We ran transition-state theory on r²SCAN+rVV10 on the reaction H* + H* → H2(g) (recombinative desorption) at two bonded surface atoms (Ga-H and N-H) on otherwise clean GaN(10-10), strained by −1.5% in its plane (1.28 nm² cell) (remark: this method missed its lab check on barriers) and found that its log10 of the rate constant in s⁻¹ at 700 °C is 1.0, its log10 of the rate constant in s⁻¹ at 900 °C is 3.1 and its log10 of the rate constant in s⁻¹ at 1100 °C is 4.6.
When the reaction O-VOCl2* + H2O → O-VCl2(OH)2* (addition across a double bond; following O-H* + VOCl3 → O-VOCl2* + HCl; the grafted V is bonded to one O of the surface) on α-cristobalite SiO₂(101) with 4.9 single Si-OH groups per nm² (cell cross-section 1.63 nm² parallel to the surface) is calculated with transition-state theory on ωB97M-V//r²SCAN+rVV10 (remark: not checked against measurements), the log₁₀ of the first-order rate constant for reaction from the adsorbed state, in s⁻¹, at 300 °C is -0.4 and the log₁₀ of the first-order rate constant for reaction from the adsorbed state, in s⁻¹, at 400 °C is 1.3.
We ran transition-state theory on r²SCAN+rVV10 on the etch step (*N)2(*NH)Si(NH2) + HF(g) + H2O(g) → (*N)2(*NH)SiF + H2O(g) + NH3(g) (HF replacing NH2, with H2O as the proton's relay) on β-Si3N4(0001) with 6.0 NH2 and 6.0 NH per nm² (1.50 nm² cell) (remark: this method missed its lab check on barriers; a lower path may exist) and found that its log10 of the first-order rate constant in s⁻¹ for reaction of the adsorbed reactant at 25 °C is -8.4, its log10 of the first-order rate constant in s⁻¹ for reaction of the adsorbed reactant at 250 °C is 1.0 and its log10 of the first-order rate constant in s⁻¹ for reaction of the adsorbed reactant at 600 °C is 6.0.
We ran transition-state theory on rev-vdW-DF2//r²SCAN+rVV10 on the etch step (*Ge)GeBr3 + HF(g) + H2O(g) → *GeH + GeBr3F(g) + H2O(g) (HF breaking the last Ge-Ge back bond, with H2O as the proton's relay) on Ge(111) surface with each topmost Ge atom bonded to one H atom (computational cell spanning 1.25 nm² in the surface plane) (remark: r2SCAN+rVV10 missed its lab check on barriers; a lower path may exist) and found that its base-10 logarithm of the first-order rate constant in s⁻¹ for reaction of the adsorbed reactant at 25 °C is -27.8, its base-10 logarithm of the first-order rate constant in s⁻¹ for reaction of the adsorbed reactant at 250 °C is -11.0 and its base-10 logarithm of the first-order rate constant in s⁻¹ for reaction of the adsorbed reactant at 600 °C is -2.1.